Computed values

When the cubic LiBr(100)/tetragonal Zn3P2(100) heterointerface, fit 2 is calculated with r2SCAN+rVV10 with HSE06 band edges, the valence band step from Zn3P2 to LiBr is -3.10 eV and the conduction band step from Zn3P2 to LiBr is 1.87 eV.
When a-HfO2 covered by IrRe is calculated with r²SCAN (remark: a learned potential made the glass; this method failed a lab check: effective work function on HfO₂), the effective work function is 4.54 eV.
When Co deposited on BeTe(001) is calculated with r2SCAN with HSE06 band edges (remark: this method failed a lab check: a barrier's change between two contacts on one III–V crystal; this method failed a lab check: a barrier's change between two nitrides or other such compounds on Si or Ge), the n-SBH is 2.15 eV and the p-SBH is 0.261 eV.
We ran r2SCAN+rVV10 on body-centered tetragonal In(001)/vacancy-ordered double perovskite Cs2ZrCl6(100) (remark: this method failed a lab check: work of separation) and found that its work of separation is 0.166 J/m^2.
When Cd deposited on CdSe(0001) is calculated with r²SCAN, the interface energy is 0.325 J/m^2.
When a film of fcc Pt(111) on scheelite CaWO4(101) is calculated with r2SCAN+rVV10 with HSE06 band edges (remark: this method failed a lab check: a barrier's change between two metals on one substrate), the n-SBH is 2.63 eV and the p-SBH is 2.95 eV.
We ran r2SCAN+rVV10 with HSE06 band edges on the cubic CuBr(110)/tetragonal CuInSe2(110) heterointerface and found that its valence band step from CuInSe2 to CuBr is -0.230 eV and its conduction band step from CuInSe2 to CuBr is 1.22 eV.
When the cubic NaBr(100)/trigonal BaZnO2(01-12) heterointerface is calculated with r2SCAN+rVV10 with HSE06 band edges, the valence band step from BaZnO2 to NaBr is -1.06 eV and the conduction band step from BaZnO2 to NaBr is 0.297 eV.